Calculated properties

According to harmonic transition-state theory on rev-vdW-DF2, the reaction Ru(CH3C(O)CHC(CH2)O)* → Ru* + CH3C(O)CHC(CH2)O* on Ru(10-15) (remark: this method missed its lab check on barriers; no saddle, and the path may rise further) has a decadic logarithm of the forward rate coefficient in s⁻¹ at 200 °C of 2.3, a decadic logarithm of the forward rate coefficient in s⁻¹ at 300 °C of 4.3, a decadic logarithm of the forward rate coefficient in s⁻¹ at 400 °C of 5.6 and a log10 of the reverse reaction rate per site in s⁻¹ at unit coverages and 300 °C of 6.6.